Computed values

- As24Ge16Te60 glass: r²SCAN+D3 (remark: a learned potential made the glass) form. energy 0.0850 eV per atom
- Sb38Ag6Se36Te20 glass: r²SCAN with HSE06's shift (remark: a learned potential made the glass; this method failed a lab check: Tauc gap, between like materials) theoretical E_g (Tauc) 0.928 eV
- 82SiO2–12.4Al2O3–5.6ZnO glass (mol%): r²SCAN (remark: a learned potential made the glass) ε_s 4.54
- 69.6SnO2–24.2In2O3–6.2SiO2 glass (mol%): r²SCAN (remark: a learned potential made the glass) ε_s 14.4
- As26Ge13Se35S26 glass: r²SCAN+rVV10 (remark: a learned potential made the glass) mass density ρ_m 3.762 g/cm3, E 14.9 GPa, average CN 2.52, average distance between bonded atoms 2.350 angstrom, energy of formation from the elements -0.131 eV per atom
- 71SiO2–29BaO glass (mol%): r²SCAN with HSE06's shift (remark: a learned potential made the glass) theoretical E_g (Tauc) 6.21 eV, n at 633 nm 1.600
- Si59H26N15 glass (density 2.456 g/cm³): r²SCAN+rVV10 (remark: a learned potential made the glass) E 115 GPa, average CN 3.80, average distance between bonded atoms 2.119 angstrom, energy of formation from the elements -0.0791 eV per atom, pressure (−Tr(σ)/3) 6.1 GPa
- amorphous As36Te64: r²SCAN with HSE06's shift (remark: a learned potential made the glass; this method failed a lab check: Tauc gap, between like materials) theoretical E_g (Tauc) 0.665 eV
- 82.4SiO2–17.6P2O5 glass (mol%): r²SCAN with HSE06's shift (remark: a learned potential made the glass) theoretical E_g (Tauc) 7.81 eV, n at 633 nm 1.502
- 62.1HfO2–21.4Y2O3–16.6La2O3 glass (mol%): r²SCAN with HSE06's shift (remark: a learned potential made the glass) theoretical E_g (Tauc) 5.40 eV, n at 633 nm 2.064
- 35.1Nb2O5–64.9TiO2 glass (mol%): r²SCAN (remark: a learned potential made the glass) ε_s 27.9
- glassy Co41Fe28B20W11: r²SCAN (remark: a learned potential made the glass) mass density ρ_m 9.756 g/cm3, average CN 12.2, average distance between bonded atoms 2.467 angstrom, energy of formation from the elements 0.0710 eV per atom
- amorphous Si54Ca25Ge14Zn7 oxide: r²SCAN (remark: a learned potential made the glass) ε_s 7.65
- 37.9Ta2O5–62.1BaO glass (mol%): r²SCAN with HSE06's shift (remark: a learned potential made the glass) theoretical E_g (Tauc) 5.24 eV, n at 633 nm 1.910
- Ge20P14Te59S7 glass: r²SCAN with HSE06's shift (remark: a learned potential made the glass; this method failed a lab check: Tauc gap, between like materials) theoretical E_g (Tauc) 0.624 eV
- As19Se76S5 glass: r²SCAN (remark: a learned potential made the glass) ε_s 9.64
- Sb31As6Si6Se57 glass: r²SCAN (remark: a learned potential made the glass) ε_s 20.4
- amorphous Hf54Ti35Ta11 oxide: r²SCAN (remark: a learned potential made the glass) ε_s 22.8
- 81.8Al2O3–18.2MgO glass (mol%): r²SCAN+rVV10 (remark: a learned potential made the glass) mass density ρ_m 3.128 g/cm3, E 154 GPa, mean coordination of the cations 4.51, average distance between bonded atoms 1.826 angstrom, energy of formation from the elements -3.21 eV per atom
- 66.7SiO2–22.7La2O3–10.7P2O5 glass (mol%): r²SCAN+rVV10 (remark: a learned potential made the glass) mass density ρ_m 3.943 g/cm3, E 64.4 GPa, mean coordination of the cations 5.16, average distance between bonded atoms 2.058 angstrom, energy of formation from the elements -3.18 eV per atom
- 61SiO2–39ZnO glass (mol%): r²SCAN with HSE06's shift (remark: a learned potential made the glass) n at 633 nm 1.599
- 50TiO2–30ZrO2–20HfO2 glass (mol%): r²SCAN (remark: a learned potential made the glass) ε_s 25.3
- 82.5SnO2–5.8Al2O3–11.6ZnO glass (mol%): r²SCAN (remark: a learned potential made the glass) ε_s 13.6
- glassy Fe74Co13Nb13: r²SCAN (remark: a learned potential made the glass) mass density ρ_m 8.025 g/cm3, average CN 12.8, average distance between bonded atoms 2.639 angstrom, energy of formation from the elements 0.105 eV per atom
- Hf0.74Y0.15Si0.11O1.4N0.35 glass: r²SCAN with HSE06's shift (remark: a learned potential made the glass) theoretical E_g (Tauc) 3.98 eV, n at 633 nm 2.163
- Si0.65Al0.29Y0.06O1.327N0.332 glass: HSE06 (remark: a learned potential made the glass) theoretical E_g (with band tails) 4.69 eV
- amorphous Ge24Se54Te22: r²SCAN with HSE06's shift (remark: a learned potential made the glass; this method failed a lab check: Tauc gap, between like materials) theoretical E_g (Tauc) 1.29 eV
- Ge11Se81Te8 glass: r²SCAN+rVV10 (remark: a learned potential made the glass) mass density ρ_m 4.397 g/cm3, E 13.4 GPa, average CN 2.23, average distance between bonded atoms 2.402 angstrom, energy of formation from the elements -0.00619 eV per atom
- amorphous Zn72Ga28 oxide: r²SCAN+rVV10 (remark: a learned potential made the glass) mass density ρ_m 5.351 g/cm3, E 86.5 GPa, mean coordination of the cations 4.20, average distance between bonded atoms 1.951 angstrom, energy of formation from the elements -1.68 eV per atom
- Ge24Se50Te26 glass: r²SCAN+rVV10 (remark: a learned potential made the glass) mass density ρ_m 4.562 g/cm3, E 16.0 GPa, average CN 2.50, average distance between bonded atoms 2.467 angstrom, energy of formation from the elements -0.107 eV per atom
- 33.3Al2O3–40SiO2–26.7ZrO2 glass (mol%): r²SCAN with HSE06's shift (remark: a learned potential made the glass) theoretical E_g (Tauc) 5.69 eV, n at 633 nm 1.729
- Si0.57B0.43O1.007N0.519 glass: r²SCAN (remark: a learned potential made the glass) ε_s 4.88